Simulation summary

HSE06 hybrid DFT predicts that a slab cut parallel to the (100) plane of Ta₂WTiC₄ (about 9 Å thick, with Hf for the outermost Ti) has an electronic density of states near the Fermi level (within about 0.2 eV) of 0.310 states/eV per atom.
PET-OMAD-S (machine-learned potential) predicts that tetragonal Ti₂PdGe₂ (P4/mbm, tetragonal) has a c44 of 91.29 GPa, a highest zone-center phonon frequency of the computed cell of 315.9 cm-1, a Poisson's ratio (Hill) of 0.298, a longitudinal wave speed c_L in a polycrystal of 5.462 km/s, a polycrystalline shear wave velocity of 2.929 km/s and a Debye temperature from elastic constants of 391.6 K.
r2SCAN meta-GGA gives a neutral Ge vacancy (next to 1 Ge and 3 Si) in Ge4Si3C3 (Cm) (30-atom cell) a calculated energy of the lowest unoccupied state relative to the highest occupied state of 0.000 eV.
HSE06 hybrid DFT gives Pt2Ni2Cu5Al (C2) an electronic density of states near the Fermi level (within about 0.4 eV) of 0.337 states/eV per atom.